Simulation summary

MgSn4ZnO6, sheet | r2SCAN (remark: doubtful) | electron affinity (EA) 2.6 eV